Calculated properties

Calculations on Ti<sub>3</sub>CO<sub>2</sub>(103) surface (Fddd, no. 70) with r²SCAN yield a specific surface energy of 1.47 J/m².
Calculations on KPtPb<sub>4</sub> (Immm, no. 71) with r²SCAN yield a transport spin polarisation P<sub>t</sub> (negative for minority spin) of 0.00 %, a smallest unscreened plasma frequency for any polarisation direction of 0.50 eV, a plasma frequency maximized over polarization directions of 4.23 eV, a resistivity–MFP product of 45.0 10⁻¹⁶ Ω m², a resistivity × electron MFP, best axis of 16.4 10⁻¹⁶ Ω m² and a resistivity scaling figure of merit ρ<sub>0</sub> × λ (worst axis) of 945.3 10⁻¹⁶ Ω m².